First-principles data

When a free-standing (001) film of 2 cation layers cut from polar orthorhombic (Pca21) HfO2 (polar axis c, with 2 H2O taken up on each face and 1 × (H⁺ taken off on the positive face and H⁺ added on the negative face) per 26 Å² cell) is calculated with one-shot HSE06 on r²SCAN+rVV10 orbitals and geometries (remark: not checked against measurements; sensitive to the arrangement of H; the k-mesh can miss a band edge), the EA (bulk band edge, positive polar face) is 0.51 eV and the electron affinity (EA) based on the bulk conduction band edge, on the face with negative polarisation charge is 0.66 eV.
We ran HSE06 on r²SCAN+rVV10 geometries on a slab model of the tetragonal ZrO₂ (110) surface (P42/nmc, free-standing, 6 cation layers) (indexed on a 3.6 × 3.6 × 5.2 Å cell, with 4 H2O taken up on each face per 26 Å² cell) (remark: not checked against measurements; some molecules are loosely bound and turn easily; sensitive to the arrangement of H; the k-mesh can miss a band edge) and found that its E_ea relative to the bulk conduction-band edge (mean of both sides) is 1.76 eV.
When a free-standing (100) film of 6 cation layers cut from non-polar orthorhombic (Pbcn) Hf0.5Zr0.5O2 (indexed on a 4.9 × 5.7 × 5.2 Å cell, Hf and Zr in alternate planes, bare) is calculated with one-shot HSE06 on r²SCAN+rVV10 orbitals and geometries (remark: not checked against measurements; the k-mesh can miss a band edge), the E_ea relative to the bulk conduction-band edge (mean of both sides) is 2.28 eV.
We ran one-shot HSE06 on r²SCAN+rVV10 orbitals and geometries on a freestanding anatase (I41/amd) TiO₂ (101) slab with 4 cation layers (2×1 cell, with 5 H2O taken up on each face per 39 Å² cell) (remark: not checked against measurements; some molecules are loosely bound and turn easily; sensitive to the arrangement of H; one-shot gaps come out too wide in this compound; the k-mesh can miss a band edge) and found that its mean of the top- and bottom-surface EAs is 3.44 eV and its calculated band gap E_g (counting any surface states) is 4.21 eV.
We ran one-shot HSE06 on r²SCAN+rVV10 orbitals and geometries on the 3-cation-layer CeO₂(100) slab (fluorite, Fm-3m) in vacuum (bare) (remark: not checked against measurements; one-shot gaps come out too wide in this compound; the k-mesh can miss a band edge) and found that its mean of the top- and bottom-surface EAs is 3.38 eV and its calculated band gap E_g (counting any surface states) is 4.28 eV.
When a (112̄0) slab in vacuum with 6 cation layers cleaved from bulk wurtzite ZnO (space group P6_3mc) (bare) is calculated with one-shot HSE06 on r²SCAN+rVV10 orbitals and geometries (remark: not checked against measurements; the k-mesh can miss a band edge), the E_ea relative to the bulk conduction-band edge (mean of both sides) is 4.79 eV.
When the 8-cation-layer α-Al₂O₃(0001) slab (corundum, R3̄c) in vacuum (indexed on a 4.8 × 4.8 × 13.0 Å cell, with 3 H2O taken up on each face per 20 Å² cell) is calculated with r²SCAN+rVV10 (remark: not checked against measurements; the lowest empty level may be a vacuum state; sensitive to the arrangement of H; the k-mesh can miss a band edge), the mean of the top- and bottom-surface EAs is 0.60 eV and the calculated band gap E_g (counting any surface states) is 4.89 eV.
We ran one-shot HSE06 on r²SCAN+rVV10 orbitals and geometries on the 5-cation-layer free-standing (100) slab of NaCl-type AlN (Fm-3m) (bare) (remark: not checked against measurements; the k-mesh can miss a band edge) and found that its E_ea relative to the bulk conduction-band edge (mean of both sides) is -0.60 eV.